{"formula": "near-interfacial V_O in an amorphous ZrO2/Al2O3 bilayer, both layers amorphous", "case": "0.0 Å deep in the a-Al2O3 layer measured from interface 1, bonded to 2 Al and 1 Zr", "xc": "HISS", "remark": "one site in one model; not converged with the cell's size; an unsure charge correction; a lower structure may be missing; the same calculation in HSE06 missed its lab check", "effective Hubbard correlation energy U of the defect at charge +1 [eV]": 0.44}